Simulation summary

At the DFT-PBE level, Rb2Cu2Cl3Br3 [Cm] (on the lattice of Cs2Cu2Cl3Br3) shows a near-Fermi-level density of states (DOS, window half-width ≈ 0.2 eV) of 0.391 states/eV per atom, a spin polarization around the Fermi energy of -54.29 % and a largest local magnetic moment (spin contribution) of 0.469 μ_B.
At the PET-OMat-S (machine-learned potential) level, half-Heusler LiMgP [F-43m, cubic] shows a volume per atom of 18.0 Å³ per atom.
According to rev-vdW-DF2, FeNbTe4 [Pm, monoclinic] (+3% (001) biaxial strain, out-of-plane dimension fixed) (remark: doubtful) has an E_strain of 16.36 meV per atom.
As measured, TiO2 (anatase, I41/amd) has an electron mass of 1 m_e (approximate). According to DFT-PBEsol, TiO2 [Pnma] (remark: doubtful) has an average electron effective mass of 2.11 m_e.